Simulation summary

| Formula | Symmetry | System | Theory | Remark | Result |
|---|---|---|---|---|---|
| SrSeO4 | I41/a | -2.25% (001) biaxial strain | r2SCAN+D4 | - | ΔE vs. the undeformed cell 7.195 meV atom⁻¹; average in-plane stress (σxx + σyy)/2 (tensile > 0) -3.860 GPa |
| Ag2TeBr4I2 | I4/m | - | HSE06 | - | volume per atom 37 Å3/atom |
| NiCo5 | P2/m | at the lattice parameters of NiCu5 | HISS | doubtful: the cell isn't fully relaxed | calculated energy band gap 0.0 eV |
| TiIr | Cmcm | - | vdW-DF-C09 | - | formation energy -0.9 eV atom⁻¹ |
| BiSbAs2 | R3m | - | rVV10 | - | elastic constant C33 34.15 GPa; elastic constant C44 4.47 GPa; Poisson's ratio (Hill) 0.347 |
| SrZrSO6 | P312 | sheared by +2.4% between the [11-20] and [0001] axes | DD-r2SCANH | - | calculated energy band gap 5.4 eV |
| Mo4S3SeTe4 | P3m1 | +0.8% biaxial strain in the (0001) plane | r2SCAN+rVV10 | - | ΔE vs. the undeformed cell 1.776 meV atom⁻¹; average in-plane stress (σxx + σyy)/2 (tensile > 0) 1.567 GPa |
| CaNiZnSi2 | I-4m2 | - | MS-B86bl | - | formation energy -0.4 eV atom⁻¹ |
| AgCu2Al | Ama2 | at the lattice parameters of AgCu2Sn | r²SCAN | - | calculated energy band gap 0.0 eV |
| Ti3Ir2PtAl3 | P-62m | - | SevenNet-l3i5 (machine-learned potential) | - | volume per atom 15 Å3/atom |
| BaCoRhGe2 | I-4m2 | - | r²SCAN | - | formation energy -0.6 eV atom⁻¹ |
| CdHgVO4 | Cm | - | r²SCAN | - | ρ 7.464 g/cm^3; mean nearest-neighbour distance 1.912 angstrom; a 11.96 angstrom; b 3.126 angstrom; cell length c 5.511 angstrom; angle between the a and c axes of the conventional cell 112.4 deg |
| MgHgZn2Te4 | P3m1 | - | PBEsol | - | volume per atom 31 Å3/atom |
| Hf2SiGeO8 | I-4m2 | - | HSE06+BSE | - | n at 589 nm including e–h interaction 2.014 |
| BaAu2Al3 | P6/mmm | - | SCAN | doubtful: it includes the strain energy of another functional's geometry | formation energy -0.7 eV atom⁻¹ |
| Cs2CdBr | Cmcm | - | optB88-vdW | - | D(E) averaged from about 0.4 eV below to about 0.4 eV above EF 0.459 states/eV per atom |
| Hf3SnC | Pm-3m | - | optB88-vdW | without LO-TO splitting | highest phonon wavenumber at q = 0 (without LO–TO splitting) 497 1/cm |
| Cd2HgSe3 | Cc | +0.75% (001) biaxial strain | Stillinger-Weber (force field) | - | lowest q = 0 optical phonon frequency ν_opt (minus sign if imaginary) 60.13 1/cm |
| Ti6NiAs2 | P-62m | - | PET-OMat-S (machine-learned potential) | - | Voigt–Reuss–Hill shear modulus 68.46 GPa; isotropic Young's modulus in the Voigt–Reuss–Hill (VRH) scheme 175.5 GPa; elastic constant C11 229.8 GPa; elastic constant C12 95.64 GPa; elastic constant C13 93.66 GPa; elastic constant C33 188.7 GPa |
| Mg2HfZr3In6 | I4mm | at 3 GPa | r²SCAN | - | a 4.406 angstrom; cell length c 26.24 angstrom; ρ 7.755 g/cm^3; mean nearest-neighbour distance 3.093 angstrom; distance from magnesium to the closest atom in its first coordination shell 3.100 angstrom; longest Mg–X distance (X = first-shell neighbor) 3.116 angstrom |
| Au2AgZn | P4/mmm | at 16 GPa | r²SCAN | - | ρ 15.68 g/cm^3; mean nearest-neighbour distance 2.678 angstrom; distance from gold to the closest atom in its first coordination shell 2.629 angstrom; ΔV/V -9.038 % |
| HfCl2 | R3m | - | TPSSh | - | calculated energy band gap 1.4 eV |
| CaYB4 | P6/mmm | on the lattice of CaScB4 | PBEsol | - | D(E) averaged from about 0.2 eV below to about 0.2 eV above EF 0.289 states/eV per atom; direction-averaged ωp 3.805 eV; in-plane Drude plasma frequency 4.530 eV; unscreened plasma frequency along c 1.548 eV; bulk resistivity × MFP, directional mean 17.66 10⁻¹⁶ Ω m²; resistivity–mean free path product in the basal plane 12.61 10⁻¹⁶ Ω m² |
| MgPb2SSe2 | P-3m1 | - | MS2 | doubtful: it includes the strain energy of another functional's geometry | formation energy -0.8 eV atom⁻¹ |
| LiCuTe | F-43m | - | HSE06 | - | ρ 5.379 g/cm^3; mean nearest-neighbour distance 2.708 angstrom; a 6.254 angstrom; ⟨d⟩ from the Te site to its 8 NNs 2.708 angstrom |
| YAgSSe | Cmm2 | - | PBEsol | - | vt (polycrystal) 2.292 km s⁻¹; elastic Debye temperature θD 271.2 K |
| L12 NbRh3 | - | -1% (111) biaxial strain | r²SCAN | doubtful | ΔE vs. the undeformed cell 5.570 meV atom⁻¹ |
| TaNb3PN3 | Cm | - | optB88-vdW | doubtful: it includes the strain energy of another functional's geometry | formation energy -1.2 eV atom⁻¹ |
| half-Heusler LiMgAs | - | - | MS2 | - | volume per atom 19 Å3/atom |
| TaZn | P4/mmm | - | PET-MAD-S 1.6 (machine-learned potential) | without LO-TO splitting | highest phonon wavenumber at q = 0 (without LO–TO splitting) 229 1/cm |
| chalcopyrite MgSiP2 | - | - | PET-OMat-S (machine-learned potential) | - | formation energy -0.4 eV atom⁻¹ |
| Rb4AuCl3 | Cmmm | - | PBEsol | - | lowest q = 0 optical phonon frequency ν_opt (minus sign if imaginary) 31.20 1/cm; average high-frequency dielectric constant 2.728; isotropically averaged refractive index n(λ → ∞) 1.652 |